At the r2SCAN level, a (010)-oriented Ge1 Ni2 Si1 surface (No. 11) (slab thickness = 5.1 Å) shows a work function of 4.61 eV.

According to PBEsol, the (110) surface of Sc2PtZn (Fm-3m) (6.9 Å film) has a work function of 3.74 eV.

At the PBE level, a (001)-oriented B20 RuSi surface (slab thickness = 9.4 Å) shows a work function of 4.59 eV.

According to PBE, a 2D form of Mo1 Se4 Ta1 has a work function of 5.41 eV.

At the PBE+D3(BJ) level, a 2D form of Hf2 S1 Se1 Te2 (No. 8) (2 layers thick) (remark: doubtful) shows a work function of 4.81 eV.

According to WC, a (001)-oriented B20 CoSi surface (slab thickness = 6.6 Å) has a work function of 4.49 eV. In the lab, CoSi (P213) shows a work function of 4.87 eV (polycrystal).

At the PBEsol level, a (112̄0)-oriented delta-AuSn surface (No. 194) (slab thickness = 4.3 Å) shows a work function of 4.11 eV.

According to r2SCAN, a (010)-oriented Mo2 Ta2 W1 surface (No. 69) (slab thickness = 6.8 Å) has a work function of 4.82 eV.

At the LDA level, a (100) surface slab of Co1 Ru1 Si2 (approximately 9 Å thick, with Pt on the outermost Ru sites) (remark: doubtful) shows a work function of 5.11 eV.

At the PBE level, a (001)-oriented B1 N2 Sc1 surface (No. 12) (slab thickness = 4.9 Å) shows a work function of 4.52 eV.

At the rev-vdW-DF2 level, a 2D form of CdI2-type FeBr₂ (3 layers thick) shows a work function of 5.42 eV.

According to PBE, a (010)-oriented Si1 Ti1 surface (No. 65) (slab thickness = 8.2 Å) has a work function of 3.58 eV.

At the optB86b-vdW level, the (11-20) surface of Ca2N (R-3m) (8.9 Å film) shows a work function of 2.56 eV. Measurements on Ca2N (R-3m) find a work function of 2.6 eV (plane perpendicular to the anionic electron layer).

According to PBEsol, a (010)-oriented N4 Nb1 Ti1 Zr2 surface (No. 12) (slab thickness = 4.7 Å) has a work function of 2.94 eV.

At the PBE level, a (110)-oriented Cu1 W1 surface (No. 123) (slab thickness = 11.2 Å) shows a work function of 4.40 eV.

At the PW91 level, B on a lattice site in a sheet of C (dopant: B, 12.5%) shows a work function of 5.57 eV.